Calculated properties

Formula & Space group & System & Method & Remark & Result \\
\hline
AlOs & Pm-3m, cubic & Ru on the Al site & optB86b-vdW on r2SCAN geometries & not checked against measurements & solution energy (against bulk Ru and bulk Al) 2.02 eV \\
AlSb (F-43m) with Cd on 6.25% of the Al sites (1.1×10²¹ cm⁻³) & - & periodic array of neutral dopants, at the undoped r2SCAN+rVV10 lattice, no spin-orbit coupling & LAK on r2SCAN geometries & the same calculation in HSE06 missed its lab check & computed change in the band gap (undoped host with as many holes in jellium) 0.028 eV; optical effective mass (undoped host with as many holes in jellium) 0.449 m_e; unscreened plasma energy (undoped host with as many holes in jellium) 1.81 eV \\
gas-phase electron-impact dissociative ionization SeCl(NiPr2) + e⁻ → NiPr2⁺ (rearranged) + SeCl + 2e⁻ & - & - & ωB97M-V//ωB97X-D3(BJ) & not checked against measurements & thermochemical threshold energy at 0 K 6.88 eV \\
Al3Ni2 & P-3m1, trigonal & K diffusing by the vacancy mechanism, replacing aluminum, with an aluminum-site vacancy as its partner & optB86b-vdW on r2SCAN geometries & not checked against measurements; the host rearranges differently round the pair and the lone vacancy & solute-vacancy binding energy (positive if they attract) 3.28 eV \\
Si-I & - & substitutional B atom next to Mn at an interstitial site, charge 0, Cs but nearly C3v symmetry, local vibrational mode: the highest of 3 & DFT (r2SCAN) & - & isotope shift of the harmonic wavenumber (¹⁰B in place of ¹¹B at the defect's B) 27.8 cm-1; isotope shift of the harmonic wavenumber (³⁰Si in place of ²⁸Si at a Si 2.08 Å from the defect's B) -2.2 cm-1 \\
OH-terminated m-HfO2(-111) (terminal OH: 2.3 nm⁻², bridging OH: 2.3 nm⁻²) & - & Ga atom (in C4H12GaN2; bonded to 2 N, and to 2 O of the surface) of the adsorbed product of the step O-H* + Ga(NMe2)3 → O-Ga(NMe2)2* + HNMe2, adsorbed at a surface density of 0.76 × 10¹⁴ per cm² & r2SCAN ΔSCF on r2SCAN+rVV10 geometries & not checked against measurements; the product may have lower forms & core-level Ga 2p3/2 binding-energy shift (relative to Ga bonded to 3 N in gaseous Ga(NMe2)3) -0.36 eV; initial-state part of the Ga 2p3/2 shift (relative to Ga bonded to 3 N in gaseous Ga(NMe2)3) 0.59 eV; final-state (screening) part of the Ga 2p3/2 shift (relative to Ga bonded to 3 N in gaseous Ga(NMe2)3) -0.95 eV \\
α-cristobalite SiO2(101) surface with 4.9 single silanol groups per nm² & - & gain peak (mostly the C-O stretch of CO bonded to Ru; the higher in wavenumber of 2 such) in the infrared difference spectrum (after less before, reacting groups only, field normal to the surface, 20 cm-1 line width) of the step O-Ru(C5H5)(CO)2* + H2O → O-Ru(OH)(CO)2* + CpH (earlier: RuCpEt(CO)2 binds at O-H and loses Et as C2H6), simulation cell of 1.6 nm² & r2SCAN+rVV10 & not checked against measurements; the product may have lower forms & infrared intensity gained (per cell, as that of one line of the same height) 200 km/mol \\
the aqueous cleavage of the Si-N bond of Si(NH2)3-NH2 (a cluster model of silicon nitride) by HCl & - & 3 further explicit waters, etchant at 1 mol/L, its parts already together, direct path with no adduct & LC-ωPBE-D3(BJ)/SMD//B3LYP-D4 & this method missed its lab check & Gibbs energy of the product complex relative to the separated reactants (25 °C) -66.9 kJ/mol \\